First-principles data

formula & symmetry & system & functional & remark & result \\
\hline
Ca2Pd4InSb3 & P-4m2 & neutral antisite indium on the antimony sublattice (InSb) (4-fold site), 30-atom cell, chemical potentials of the pure elements & rev-vdW-DF2 & doubtful: it includes the strain energy of another functional's geometry & formation enthalpy -0.2 eV \\
ScCu2O4 & C2/c & substitutional zirconium on the scandium site (ZrSc), site fraction 1/4 & PBEsol+DMFT & - & largest paramagnetic-state d-shell local moment at long times 0.503 μB; maximum instantaneous local moment of a d shell 0.883 μB \\